Task: estimate the DD-PBE0 on HSE06 geometries result for Ir on Ga's site in wurtzite GaN (P63mc) (charge 0, spin 1, about Cs symmetry, nucleus: Ga with 4 N at 1.94 to 1.96 Å, 3.22 Å from the atom with the most spin, mean of 2 alike).
Answer: quadrupole coupling eQVzz/h of ⁶⁹Ga 5.20 MHz and net spin on the atom (in its Voronoi cell) 0.009 electrons